## interstitial H in a stack of monoclinic HfO2(001) sandwiched between TaN(001) electrodes, depth in electrode 3.3 Å (from interface 1), sheet density 7.5×10¹³ cm⁻²
DFT-r2SCAN results
remark: one site in one model
length of the H atom's shortest bond, to Ta: 1.83 Å